Computed values

| Crystal | System | Theory | Remark | Axial ¹⁰⁷Ag hyperfine coupling b (A∥ = a + 2b) [MHz] |
|---|---|---|---|---|
| antiferrodistortive strontium titanate | substitutional Ag impurity at the Ti site (AgTi), charge -1, spin 1, about C1 symmetry, nucleus: Ag with 6 O at 2.07 to 2.09 Å, part of the defect and with the most spin | HSE06 | transition-metal guests' couplings missed their lab check; some of the distortion may be the host's own; the orbital term is left out, and may be large | 0.29 |